We ran LAK on r2SCAN geometries on BAs (F-43m) with C replacing 1.56% of the As atoms (5.7×10²⁰ cm⁻³) (neutral dopants in a periodic supercell, undoped r2SCAN lattice parameters, without SOC) (remark: the same calculation in HSE06 missed its lab check) and found that its optical effective mass (undoped host with as many holes in rigid bands) is 0.338 m_e and its unscreened plasma energy (undoped host with as many holes in rigid bands) is 1.53 eV.
When the N-Ga pair (N_O–Ga_i) in monoclinic Ga2O3 (lowest-energy structure taken separately for each charge) is calculated with HSE (remark: its two charges lie on unlike sites or axes; a charge isn't stable at this strain; not checked against measurements), the transition level above the valence band top at a hydrostatic volume change of +1.5% (+2/0) is 4.103 eV, the transition level above the valence band top at +2% biaxial strain in the (001) plane (+2/0) is 3.993 eV and the transition level above the valence band top at +1% strain under uniaxial stress along [100] (+2/0) is 4.169 eV.
We ran r²SCAN on Ag at the symmetric Σ5 (310)[001] tilt GB in W (bcc) (replacing W, 3.15 solute atoms per nm²) and found that its shortest Ag-W distance is 2.59 Å, its Bader charge of the Ag solute is -0.52 e and its expansion normal to the boundary, relative to the clean one is 0.04 Å.
We ran GGA-PBEsol on Si self-diffusion along the Σ19 (331)[1-10] symmetric tilt grain boundary in diamond-cubic Si (charge state 0) (remark: not checked against measurements; not relaxed in its magnetic state; a filled level lies in the conduction band, so the defect's own charge may not be the cell's) and found that its activation energy in the easiest direction minus the bulk's is -1.23 eV.
When a shorted capacitor of polar (Pca21) Hf0.5Zr0.5O2 (001) between Ti-ended TiN(111) electrodes (8 cation planes thick, ordered alloy, rock-salt TiN strained to fit the film, abrupt single-domain model, polarization counted from cubic fluorite, polarized from bottom to top, with one added O atom in the bottom electrode, one per 79 Å², neutral cell, planes counted from the interface that the polarization points away from) is calculated with r2SCAN+rVV10 (remark: not checked against measurements; an electrode reconstructed; the defect may be spread over several sites; the film became distorted at an interface), the out-of-plane polar cation-anion offset in cation plane 2 is 0.25 Å, the out-of-plane polar cation-anion offset in cation plane 3 is 0.26 Å, the out-of-plane polar cation-anion offset in cation plane 4 is 0.26 Å, the out-of-plane polar cation-anion offset in cation plane 5 is 0.26 Å, the out-of-plane polar cation-anion offset in cation plane 6 is 0.26 Å and the out-of-plane polar cation-anion offset in cation plane 7 is 0.17 Å.
We ran optB88-vdW//rev-vdW-DF2 on the reaction Ru(C6H6)(chd)* → Ru(C6H6)* + chd* on Ru(0001) precovered with 7.5 CO per nm² (1.59 nm² cell, chd: 1,3-cyclohexadiene) (remark: the same calculation in rev-vdW-DF2 missed its lab check on clean surfaces' barriers; the barrier may be too high, as the path starts above the reactants' lowest state; the path may rise further; only an estimate, as no saddle converged) and found that its activation barrier from the adsorbed reactant is 2.16 eV.
We ran PBEsol ΔSCF on r2SCAN geometries on the F-F pair (F_O–F_O) in bromellite (BeO) (charge 0, atom: F with 3 Be at 1.55 to 1.97 Å, part of the defect) (remark: such values missed their lab check, which had only other elements) and found that its core-level F 1s binding-energy shift (relative to F on O's site at charge +1) is -1.63 eV.
When an O atom (bonded to 2 Ga and 1 Zn; 3.03 Å from the defect) at an O vacancy with one H 2.5 Å away (charge -1; as H on metal; the missing O was bonded to 1 Ga and 2 Zn; the metals nearest to the vacant site are Ga at 1.6 Å, Zn at 1.7 Å, Zn at 2.2 Å, Ga at 2.9 Å and Ga at 3.3 Å) in gallium zinc oxide (amorphous, 1 Ga per 1 Zn) is calculated with HSE06 on r2SCAN geometries (remark: such values missed their lab check; a learned potential made the glass; metals trap two of the electrons), the quadrupole coupling C_Q of ¹⁷O is 5.44 MHz.
We ran PBEsol ΔSCF on r2SCAN+rVV10 geometries on a surface Ni atom (bonded to 4 Si, and to C and Al of the adsorbate; 0.3 Å above the adsorbate-free surface's top heavy atom) beside intact adsorbed AlMe2(OiPr) on clean NiSi(010) (Pnma setting, b the shortest axis) (surface concentration Γ = 0.44 nm⁻²) (remark: its lab check passed, but had no case like this; the thin slab distorts; the surface is metastable, as it has a lower form; at best metastable, as a reacted form is lower) and found that its core-level Ni 2p3/2 binding-energy shift (relative to the substrate's own line) is -0.79 eV.
We ran LDA on r2SCAN+rVV10 geometries on (0001)-oriented wurtzite Al0.67Sc0.33N between shorted (110)-oriented molybdenum electrodes (8 cation planes thick, ordered alloy with zigzag chains of the rarer cation, bcc Mo strained to fit the film, single domain, with Ti in place of the metal of the electrode's first plane at its top interface, polarized away from the top interface) (remark: not checked against measurements) and found that its out-of-plane electric field in the film (negative if it opposes the polarization) is 4.7 MV/cm.
When rock salt AlN with Sr on 4.17% of the cation sites and Ge on 4.17% of the cation sites (stress-free, one quasi-random Al44Sr2Ge2N48 cell) is calculated with DFT-LDA (remark: the same calculation in r2SCAN+rVV10 missed its lab check), the energy relative to the wurtzite phase is 310.2 meV per formula unit.
When the recoil ejection of O from the surface of initially bare TiN(100), then modified (N replaced by 2 O: 5.6 per nm²) (kick along the outward normal to the O atom, which has 4 O-Ti bonds to the surface and lies 2.09 Å below the highest atom, 0.71 nm² cell at 0 K) is calculated with PBEsol on r2SCAN geometries (remark: not checked against measurements), the frozen-atom removal energy (to take neutral O far away with every atom frozen) is 9.04 eV.